Computed values

- quadruple perovskite YCu3Fe4O12 [Im-3]: r2SCAN+U principal EFG component Vzz at the Y site 0.00 ×10²¹ V/m², principal EFG component Vzz at the Cu site -13.7 ×10²¹ V/m², quadrupole asymmetry parameter for copper 0.26, modulus of the copper nuclear quadrupole coupling e²Qq/h 72.7 MHz, highest-frequency Cu NQR line 36.8 MHz, principal EFG component Vzz at the Fe site -0.87 ×10²¹ V/m²
- Mn5C2 [C2/c]: r²SCAN principal EFG component Vzz at the C site -0.82 ×10²¹ V/m², quadrupole asymmetry parameter for carbon 0.90
- KMgAsI6 [P312]: r2SCAN+rVV10 principal EFG component Vzz at the I site 41.6 ×10²¹ V/m², quadrupole asymmetry parameter for iodine 0.66, modulus of the iodine nuclear quadrupole coupling e²Qq/h 693 MHz, highest-frequency I NQR line 194 MHz
- Sr6CdSn(BO3)6 [R-3]: r²SCAN principal EFG component Vzz at the Sr site 6.76 ×10²¹ V/m², quadrupole asymmetry parameter for strontium 0.66, modulus of the strontium nuclear quadrupole coupling e²Qq/h 49.8 MHz, highest-frequency Sr NQR line 8.00 MHz, principal EFG component Vzz at the Cd site -3.86 ×10²¹ V/m², quadrupole asymmetry parameter for cadmium 0.00
- ordered ZrNiCuGa0.5Al0.5 [P-4m2]: r²SCAN principal EFG component Vzz at the Al site -0.06 ×10²¹ V/m², quadrupole asymmetry parameter for aluminum 0.00, modulus of the aluminum nuclear quadrupole coupling e²Qq/h 0.223 MHz, highest-frequency Al NQR line 0.067 MHz
- ScGa2Ge [P4/mmm]: r²SCAN principal EFG component Vzz at the Sc site 0.70 ×10²¹ V/m², quadrupole asymmetry parameter for scandium 0.00, modulus of the scandium nuclear quadrupole coupling e²Qq/h 3.71 MHz, highest-frequency Sc NQR line 0.795 MHz, principal EFG component Vzz at the Ga site 4.66 ×10²¹ V/m², quadrupole asymmetry parameter for gallium 0.65
- Sr2Pt3InGe4 [P-4m2]: r²SCAN principal EFG component Vzz at the Sr site 2.27 ×10²¹ V/m², quadrupole asymmetry parameter for strontium 0.72, modulus of the strontium nuclear quadrupole coupling e²Qq/h 16.7 MHz, highest-frequency Sr NQR line 2.67 MHz, principal EFG component Vzz at the In site -7.60 ×10²¹ V/m², quadrupole asymmetry parameter for indium 0.00
- ordered ZnGe0.5Si0.5As2 [I-4]: r²SCAN principal EFG component Vzz at the As site -16.1 ×10²¹ V/m², quadrupole asymmetry parameter for arsenic 0.82, modulus of the arsenic nuclear quadrupole coupling e²Qq/h 121 MHz, highest-frequency As NQR line 67.1 MHz
- C2H4CdCl2N4 [P21/c]: r2SCAN+rVV10 principal EFG component Vzz at the Cd site 3.45 ×10²¹ V/m², quadrupole asymmetry parameter for cadmium 0.64
- NiHg4 [Im-3m]: r²SCAN principal EFG component Vzz at the Ni site 0.00 ×10²¹ V/m²
- Ca2Ni3CuSi4 [P-4m2]: r²SCAN principal EFG component Vzz at the Ca site 1.22 ×10²¹ V/m², quadrupole asymmetry parameter for calcium 0.23, modulus of the calcium nuclear quadrupole coupling e²Qq/h 1.20 MHz, highest-frequency Ca NQR line 0.256 MHz, principal EFG component Vzz at the Cu site 1.34 ×10²¹ V/m², quadrupole asymmetry parameter for copper 0.00
- PdRhO4 [P21/c]: r²SCAN principal EFG component Vzz at the Rh site -8.19 ×10²¹ V/m², quadrupole asymmetry parameter for rhodium 0.38